Computed values

| Compound | System | Theory | Remark | Activation barrier (from the adsorbed state) [eV] | Transition-state energy (relative to the separated reactants) [eV] | Overall barrier (largest rise from any state to a later one, desorption included) [eV] |
|---|---|---|---|---|---|---|
| clean germanium (111) surface with a 2×2 array of adatoms | reaction B2H6(g) → BH3* + BH3(g) (dissociative adsorption; one BH3 stays on the Ge rest atom) at an adatom and the nearest rest atom (bare Ge and bare Ge), in-plane supercell area 1.66 nm² | rev-vdW-DF2//r2SCAN+rVV10 | r2SCAN+rVV10 missed its lab check on barriers; the products lie above the transition state; the saddle covers only part of the step | 0.36 | 0.08 | 1.21 |